Computed values

SnGeSb2Te5(010) surface (No. 8), 12.4 Å slab by r2SCAN => CBM depth below vacuum 4.0 eV
BaAg2SnSe4(001) surface (No. 23), 4.3 Å slab by PBEsol => CBM depth below vacuum 4.2 eV
WSSe (No. 160), two-dimensional structure, 2 monolayers by LDA (remark: doubtful) => CBM depth below vacuum 3.6 eV
GaBN2(11-20) surface (No. 156), 4.3 Å slab by HSE06@PBE => CBM depth below vacuum 3.3 eV